Computed values

When ScAgTe2 [R3m, no. 160] is calculated with r²SCAN+D3(BJ), the total energy with respect to the P-3m1 structure is 15.39 meV atom⁻¹. When tetragonal GeP [I4mm] is calculated with LDA (VWN) (remark: doubtful: it includes the strain energy of another functional's geometry), the total energy with respect to the P-3m1 structure is -22.46 meV atom⁻¹. When SrAg2Se2 [R-3m, no. 166] is calculated with DFT-PBEsol, the total energy with respect to the P-3m1 structure is 66.47 meV atom⁻¹. We ran r²SCAN+rVV10 on lanthana [R-3, no. 148] and found that its total energy with respect to the P-3m1 structure is 123.9 meV atom⁻¹.